crystal; space group; functional; magnetic moment [μB per atom]
CeNiSnH; #62; r2SCAN meta-GGA; 0.00
LaMg2Ni9; #166; r2SCAN meta-GGA; 0.27
Ti3V3Ir2; #25; r2SCAN meta-GGA; 0.00
MgCo2P2; #139; r2SCAN meta-GGA; 0.00
Ca2Cu3O4Br2; #139; r2SCAN+U; 0.09
LaEu3Si4; #25; r2SCAN meta-GGA; 2.78
K3Sc2PaS6; #12; r2SCAN meta-GGA; 0.00
Sc2Cr2Si2C; #12; r2SCAN meta-GGA; 0.00
LaNpN3; #62; r2SCAN meta-GGA; 0.00
FrGdHgS3; #63; r2SCAN+rVV10; 0.00
C7H9CuMo3N5O10; #11; r2SCAN+rVV10; 0.00
CuCoSe4; #14; r2SCAN meta-GGA; 0.06
Mg6ZnFeO8; #123; r2SCAN+U; 0.00
TlPbPuBr6; #163; r2SCAN+U; 0.56
LaYSn; #139; r2SCAN meta-GGA; 0.35
Sc6CuIn2; #189; r2SCAN meta-GGA; 0.44